DFT results

According to r2SCAN+rVV10, C6H5N3O4 [P-1] has a mean Bader charge (C) of 0.12 e, a mean Bader charge (H) of 0.21 e, a mean Bader charge (O) of -0.50 e and a mean Bader charge (N) of 0.08 e. According to DFT-r2SCAN, Au4Ga3MgSr2 [No. 115] has a mean Bader charge (Sr) of 1.44 e, a mean Bader charge (Mg) of 1.51 e, a mean Bader charge (Au) of -1.29 e and a mean Bader charge (Ga) of 0.26 e. At the r2SCAN+rVV10 level, FPbS [No. 64] shows a mean Bader charge (Pb) of 1.38 e, a mean Bader charge (S) of -0.57 e and a mean Bader charge (F) of -0.81 e. At the DFT-r2SCAN level, Bi5O12Y3 [No. 217] shows a mean Bader charge (Y) of 2.29 e, a mean Bader charge (Bi) of 1.78 e and a mean Bader charge (O) of -1.31 e. According to DFT-r2SCAN, Hf3NbZn8 [R3m] has a mean Bader charge (Hf) of 1.16 e, a mean Bader charge (Nb) of 0.46 e and a mean Bader charge (Zn) of -0.49 e. At the DFT-r2SCAN level, BIrTa [No. 51] shows a mean Bader charge (Ta) of 1.62 e, a mean Bader charge (Ir) of -1.00 e and a mean Bader charge (B) of -0.62 e. At the r2SCAN+rVV10 level, AuLaTe2 [No. 6] shows a mean Bader charge (La) of 1.72 e, a mean Bader charge (Au) of -0.58 e and a mean Bader charge (Te) of -0.57 e. At the DFT-r2SCAN level, PdRhSn2Sr [No. 129] shows a mean Bader charge (Sr) of 1.42 e, a mean Bader charge (Rh) of -1.09 e, a mean Bader charge (Pd) of -0.78 e and a mean Bader charge (Sn) of 0.22 e. At the DFT-r2SCAN level, AgCd2F8Tl [No. 47] shows a mean Bader charge (Tl) of 1.95 e, a mean Bader charge (Ag) of 0.84 e, a mean Bader charge (Cd) of 1.54 e and a mean Bader charge (F) of -0.73 e. At the DFT-r2SCAN level, AgHf2TeO8 [Cmmm] shows a mean Bader charge (Ag) of 1.11 e, a mean Bader charge (Hf) of 2.75 e, a mean Bader charge (Te) of 3.53 e and a mean Bader charge (O) of -1.27 e. At the DFT-r2SCAN level, Al2Au5Cu5 [No. 12] shows a mean Bader charge (Cu) of 0.10 e, a mean Bader charge (Au) of -0.83 e and a mean Bader charge (Al) of 1.82 e. At the DFT-r2SCAN level, Zr2CuP [Amm2] shows a mean Bader charge (Zr) of 1.39 e, a mean Bader charge (Cu) of -1.10 e and a mean Bader charge (P) of -1.68 e.